amorphous In-Ga oxide (In:Ga = 2:1), Ga atom (bonded to 5 O at 1.87 to 2.02 Å), defect-free, quenched sample 8 by LAK on r2SCAN geometries (remark: such values missed their lab check; a learned potential made the glass) -> C_Q(⁷¹Ga) -10.8 MHz